Simulation summary

1. GeSn (F-43m): r²SCAN calculated band gap 0.00 eV
2. (110) Pd3Sr2 surface (Cmce), 9.7 Å thick film: GGA-PBEsol calculated band gap 0.00 eV
3. Pb5Sn2Se7 (C2/m), (001) surface, 9.5 Å film: HSE calculated band gap 0.95 eV
4. Au4Ti (I4/m): WC calculated band gap 0.00 eV
5. Ag2GeSeTe2 (Cmc21): GW (G0W0@r2SCAN) calculated band gap 0.56 eV
6. Cl3Li2Tl, (010) surface slab, ~8 Å thick, indexed on the ordered crystal's axes: GW (G0W0@r2SCAN) calculated band gap 6.25 eV
7. Pb3Se4Sn (C2/m): HSE calculated band gap 0.34 eV
8. CaMgS2 (Cmcm), (001) surface, 8.2 Å film: HSE calculated band gap 4.10 eV
9. LaY4Al2, (11-20) film, about 8 Å thick (on the ordered crystal's own axes), with Cd for the outermost Al: HSE12 calculated band gap 0.00 eV
10. HfS2Br2 (C2/m): HSE06+D3 calculated band gap 2.61 eV
11. (100) GeO8TiZr2 surface (Imm2), 9.9 Å thick film: HISS calculated band gap 3.97 eV
12. CsAlH2 (Cmcm), (100) surface, 11.9 Å film: HSE calculated band gap 0.68 eV